Computed values

Formula; Symmetry; Theory; Result
Mg2AgGa7; P-4m2; r²SCAN; "average Bader charge of Mg 1.51 e; average Bader charge of Ag -0.56 e; average Bader charge of Ga -0.35 e"
tetragonal Hf5MnSn2; I4/mcm; r²SCAN; "average Bader charge of Hf 1.02 e; average Bader charge of Mn -1.71 e; average Bader charge of Sn -1.70 e"
monoclinic Ca3UP4; P2/c; r²SCAN; "average Bader charge of Ca 1.45 e; average Bader charge of U 1.82 e; average Bader charge of P -1.54 e"
tetragonal FrAuCl3; I4/mmm; r2SCAN+rVV10; "average Bader charge of Fr 0.89 e; average Bader charge of Au 0.62 e; average Bader charge of Cl -0.51 e"
Zr6RuN; P-1; r²SCAN; "average Bader charge of Zr 0.75 e; average Bader charge of Ru -2.56 e; average Bader charge of N -1.94 e"
tetragonal Cu12Zn3Ge; P4/mmm; r²SCAN; "average Bader charge of Cu -0.05 e; average Bader charge of Zn 0.23 e; average Bader charge of Ge -0.10 e"
MnAgAuZn; F-43m; r²SCAN; "average Bader charge of Mn 0.91 e; average Bader charge of Ag -0.30 e; average Bader charge of Au -1.01 e; average Bader charge of Zn 0.40 e"
rhombohedral K2MgInCl6; R-3m; r2SCAN+rVV10; "average Bader charge of K 0.90 e; average Bader charge of Mg 1.73 e; average Bader charge of In 1.27 e; average Bader charge of Cl -0.80 e"